{"formula": "zinc-blende GaAs", "sg": "F-43m", "case": "As on Ga's site next to B on Ga's site, charge +1, spin 1/2, about Cs symmetry, nucleus: As with 4 As at 2.49 to 2.65 Å, part of the defect, 2.65 Å from the atom with the most spin", "xc": "HSE", "remark": "the isotropic part lacks core polarization; in a test radical the isotropic part was over 25% off the all-electron value", "isotropic hyperfine coupling to arsenic-75 [MHz]": 2461, "⁷⁵As anisotropic hyperfine constant b (A∥ = a + 2b) [MHz]": -19.3}